Task: estimate the r2SCAN-D4//ωB97X-D3(BJ) result for the gas-phase dissociation CO(OH)2 → HOCO + OH (parent molecule: carbonic acid) (remark: not checked against measurements).
Answer: BDE(0 K) 4.64 eV